Calculated properties

According to GGA-PBE, rocksalt HfC has a density of states within about 0.4 eV of the Fermi level of 0.147 states/eV per atom, a Drude plasma energy (mean over directions) of 3.529 eV and a resistivity times mean free path, ρλ (mean over directions) of 27.44 10⁻¹⁶ Ω m².
According to GGA-PBE, orthorhombic ordered Hf₀.₅Ti₀.₅Si (space group Pmn2₁) has a computed band gap of 0.00 eV.
At the vdW-DF-cx level, a nanosheet of trigonal ZrMo₂O₈ (space group P3̄m1) (1-layer-thick film) shows a computed band gap of 3.24 eV.
According to LDA, the (010) surface plane of orthorhombic Mg₅ZnO₆ (space group Cmmm) (6.3 Å thick) (remark: doubtful: it includes the strain energy of another functional's geometry) has a surface energy of 1.30 J/m².
At the GGA-PBEsol level, C replacing N in cubic antiperovskite Ba₃NBi (with 25% carbon) (remark: doubtful: the moment doesn't fit the electron count, so bands are partly filled on this k-mesh) shows a net spin moment of the cell of 0.853 μB and a largest spin moment on one atom of 0.423 μB.
At the GGA-PBE level, a neutral C self-interstitial in 4H-SiC (72-atom simulation cell) shows a largest shift of a host atom of 0.670 Å.
At the PET-OMat-S (machine-learned potential) level, Cs5KTe2H2 (space group I4/mmm) shows a volume of 40.8 Å³ per atom.
According to GGA-PBEsol, a nanosheet of Zn₃SiGe₂S₉ (remark: doubtful) has a work function of 6.65 eV.
According to GGA-PBE, the (101̄0) surface plane of hexagonal Hf₂S (space group P6₃/mmc) (5.9 Å thick) has a work function of 3.97 eV.
According to SCAN, a neutral Al-on-Sb antisite defect (next to 1 Al and 3 In) in trigonal ordered In₀.₅Al₀.₅Sb (space group P3m1) (36-atom simulation cell) has a computed widest gap near the Fermi level of 0.320 eV and a computed gap between filled and empty levels of 0.000 eV.
According to LDA, the (110) surface plane of tetragonal TiCu (space group P4/mmm) (3.7 Å thick) has a computed band gap of 0.00 eV.
At the LDA level, the (110) surface plane of chalcopyrite CuGaSe₂ (space group I4̄2d) (5.9 Å thick) shows an ionization energy of 5.50 eV.
According to GGA-PBEsol, hexagonal CrMoCN (space group P6̄m2) has a computed band gap of 0.00 eV.
According to PET-OMat-S+D3(BJ) (machine-learned potential), a neutral Cd-on-Hg antisite defect in rhombohedral ordered Cs₂Hg₀.₅Cd₀.₅Te (space group R3̄m) (biaxially strained by -2% in the (0001) plane ({111} in cubic notation), cell of 32 atoms, elemental reference states) has a formation energy of 0.64 eV.
At the GGA-PBE level, Ti2NCl (space group P-6m2) shows a density of states within about 0.4 eV of the Fermi level of 0.597 states/eV per atom.
At the GGA-PBE level, the (112̄0) surface plane of rhombohedral NaYS₂ (space group R3̄m) (6.0 Å thick) shows an ionization energy of 4.55 eV.